additional copper atom in the amorphous Al$_{2}$SiO$_{5}$ matrix, Fermi level at mid-gap by DD-PBE0 on r2SCAN geometries (remark: not checked against measurements; a learned potential made the glass) → preferred charge state 1 e
Si [Fd-3m, #227], undissociated screw dislocation with interstitial C at its core,, Burgers vector 1/2⟨110⟩, line along ⟨110⟩, core structure: glide set, reconstructed with a double period, one defect per 15.4 Å of line by HSE06 on r2SCAN geometries (remark: not checked against measurements) → most stable charge state at the dislocation core with the Fermi level at mid-gap 0.00 e, equilibrium charge state q in the bulk for E$_{F}$ = E$_{VBM}$ + E$_{g}$/2 0.00 e, charge transition level ε(+1/0) in the bulk, relative to the VBM 0.32 eV, charge transition level ε(0/-1) in the bulk, relative to the VBM 1.02 eV
additional ruthenium atom in the amorphous Si$_{4}$O$_{5}$N$_{2}$ matrix, Fermi level at mid-gap by r2SCAN+rVV10 on r2SCAN geometries (remark: not checked against measurements; a learned potential made the glass) → preferred charge state 0.00 e
additional lithium atom in the amorphous SiO$_{2}$ matrix, Fermi level at mid-gap by PBEsol on r2SCAN geometries (remark: not checked against measurements; a learned potential made the glass) → preferred charge state 1 e
one Ga interstitial in hydrogenated amorphous silicon carbide, a-SiC:H, at 42% H, Fermi level at mid-gap by PBEsol on r2SCAN geometries (remark: not checked against measurements; the glass is a bond-switching model; no lower charge was tried) → preferred charge state 0.00 e
Ge [Fd-3m], interstitial H at the 90° Shockley partial, Burgers vector 1/6⟨112⟩, line along ⟨110⟩, glide plane (111), core structure: glide set, with the double-period reconstruction, one defect per 16.1 Å of line by HSE06 on r2SCAN geometries (remark: not checked against measurements; an electronic state is unsure) → most stable charge state at the dislocation core with the Fermi level at mid-gap -1 e, equilibrium charge state q in the bulk for E$_{F}$ = E$_{VBM}$ + E$_{g}$/2 1 e, Fermi level above the bulk VBM at which the defect at the core changes between charge states +1 and -1 0.31 eV, charge transition level ε(+1/-1) in the bulk, relative to the VBM 0.47 eV
additional copper atom in the amorphous La$_{2}$Si$_{2}$O$_{7}$ matrix, Fermi level at mid-gap by r2SCAN+rVV10 on r2SCAN geometries (remark: not checked against measurements; a learned potential made the glass) → preferred charge state 1 e
additional aluminum atom in the amorphous HfSiO$_{4}$ matrix, Fermi level at mid-gap by PBEsol on r2SCAN geometries (remark: not checked against measurements; a learned potential made the glass) → preferred charge state 3 e
an extra Mo atom in amorphous AlN, Fermi level at mid-gap by r2SCAN+rVV10 on r2SCAN geometries (remark: not checked against measurements; a learned potential made the glass) → preferred charge state 1 e
additional sodium atom in the amorphous MgSiO$_{3}$ matrix, Fermi level at mid-gap by PBEsol on r2SCAN geometries (remark: not checked against measurements; a learned potential made the glass) → preferred charge state 1 e
aluminum interstitial in hydrogenated SiCN glass, 21 at.% hydrogen, Fermi level at mid-gap by r2SCAN+rVV10 on r2SCAN geometries (remark: not checked against measurements; the glass is a bond-switching model; no lower charge was tried; the guest binds to a flaw of the glass in some cells; an electronic state is unsure) → preferred charge state 0.00 e
additional aluminum atom in the amorphous Y$_{2}$O$_{3}$ matrix, Fermi level at mid-gap by PBEsol on r2SCAN geometries (remark: not checked against measurements; a learned potential made the glass) → preferred charge state 3 e